First-principles data

Rb2Li2ZnCdSe4 (C222) by PET-OMAD-S (machine-learned potential) -> E_form -1.05 eV/atom
(010)-oriented orthorhombic V4NiGa surface (#65), t_film = 12.4 Å by r²SCAN+SOC -> work function 5.15 eV
rhombohedral Sr2CaP2O8 (#166) by r²SCAN+D4 -> calculated energy band gap 6.35 eV
tetragonal Nb5In (#123) by hybrid DFT (HSE06) -> density of states N(E) averaged over approximately E_F ± 0.2 eV 0.636 states/eV per atom
(010)-oriented monoclinic scandium oxide fluoride surface (#14), t_film = 5.1 Å by DFT (PBEsol) -> E_vac − E_CBM 1.19 eV
Ag3Br2Cl2 (P-1), S substituting for Br, 1 in 10 by DFT (r2SCAN) -> substitution energy E_sub 1.54 eV
HfPd14Ag (P4/mmm), neutral Pd vacancy (site 5 of 5), 32-atom cell, from the pure elements by DFT (PBEsol) -> defect formation energy 1.56 eV
Cr5Pt3 (Cmmm), Au substituting for Pt (next to 8 Cr and 4 Pt), 1 in 12 by DFT (PBEsol) (remark: doubtful) -> cell length a 7.316 Å, lattice parameter b 7.676 Å, length of lattice vector c 3.814 Å, average distance from the dopant site to its 12 nearest neighbors 2.695 Å, relative change in volume per atom 0.688 %